DFT results

Compound, Method, Remark, "Surface reaction energy ΔE, each adsorbate in its own cell [eV]"
the reaction CH3N(CH3)CH2C(CH2)O* + O* → CH3N(CH2)CH2C(CH2)O* + OH* on Cu(111), optB88-vdW//rev-vdW-DF2, not checked against measurements, 0.22